Ga(NH3)3F3 in P21/c was studied in HSE06, where its calculated least direct gap equals 7.06 eV and its calculated band gap with spin-orbit coupling equals 7.02 eV.
Within r2SCAN, B2 H8 Mn1 in I41/acd is found to have an electron density of states mass of 2.4 m_e, an effective density of conduction states at 300 K of 9.1e+19 per cm³, a distance to the next conduction band of its spin of 0.34 eV, a hole mass of 7.3 m_e, a hole density of states mass of 5.3 m_e and an effective density of valence states at 300 K of 3.1e+20 per cm³.
Within r2SCAN, Ag3 Ba2 Mg6 in P-62m is found to have a colour CIELAB (L*) of 88, a colour CIELAB (a*) of 1, a colour CIELAB (b*) of -1 and a colour CIELAB (C*) of 1.
Within r²SCAN+rVV10, I1 Na1 Pb1 S1 in R3m is found to have a field gradient Vzz (Na) of 0.008 ×10²¹ V/m², a field gradient's asymmetry (Na) of 0.00, a quadrupole coupling size (Na) of 0.021 MHz, a highest NQR line (Na) of 0.010 MHz, a field gradient Vzz (Pb) of 1.98 ×10²¹ V/m² and a field gradient's asymmetry (Pb) of 0.00.
Fe1 Pt2 Ta1 in P4/mmm was studied in r2SCAN, where its unscreened plasma energy of free electrons equals 3.61 eV, its least unscreened plasma energy over polarisations equals 2.72 eV, its lowest plasmon equals 14.06 eV, its sunlight absorbed by an opaque piece equals 40 %, its daylight through a 10 nm film equals 16 % and its width of hyperbolic range equals 0.00 eV.
Au in I4/mmm was studied in r2SCAN, where its interband ε2 (0.5 eV) equals 0.00, its interband ε2 (0.75 eV) equals 0.00, its interband ε2 (1 eV) equals 0.00, its interband ε2 (1.25 eV) equals 0.00, its interband ε2 (1.5 eV) equals 0.00 and its interband ε2 (2 eV) equals 3.4.
Within r2SCAN, ErCmS3 in Cmcm (remark: 4f levels left out) is found to have a calculated band gap of 1.1 eV.
Within r2SCAN, O5 Rb2 Ti2 in C2/m is found to have a volume of 17 Å³ per atom.